Calculations on an O atom (neighbours Ga at 1.84 Å (which has 4 O), Ga at 1.97 Å (5 O), Zn at 2.03 Å (5 O), In at 2.64 Å (5 O); 2.25 Å from the defect) at an O vacancy (charge +2; the missing O was bonded to 1 In and 2 Ga; nearest metals Ga at 2.0 Å, In at 2.6 Å, Zn at 2.8 Å, Ga at 2.8 Å and Ga at 3.2 Å) in a-InGaZnO4 at a low density of 5.24 g/cm³ with LAK with a full core hole on r2SCAN geometries (remark: such values missed their lab check; a learned potential made the glass; includes a lasting rearrangement of the glass) yield an O K-edge onset energy relative to that of the same atom in the defect-free cell of -0.24 eV and a shift in the center of gravity of the O K-edge absorption relative to the same atom without the defect of -0.22 eV.